{"compound": "LuTe", "space_group": "P-6m2", "method": "LDA", "remark": "without LO-TO splitting", "highest phonon wavenumber at q = 0 (without LO–TO splitting) [cm-1]": 164}
{"compound": "Sr2TiO3F2", "space_group": "P4/nmm", "method": "r2SCAN", "remark": "without LO-TO splitting", "highest phonon wavenumber at q = 0 (without LO–TO splitting) [cm-1]": 894}
{"compound": "wurtzite-stannite Cu2CdSiS4", "method": "r2SCAN", "remark": "without LO-TO splitting", "highest phonon wavenumber at q = 0 (without LO–TO splitting) [cm-1]": 518}
{"compound": "Pb4CdSTe4", "space_group": "R-3m, #166", "system": "ε_biax = -0.8% in the (0001) plane", "method": "PET-OMAD-S (machine-learned potential)", "remark": "without LO-TO splitting", "highest phonon wavenumber at q = 0 (without LO–TO splitting) [cm-1]": 180}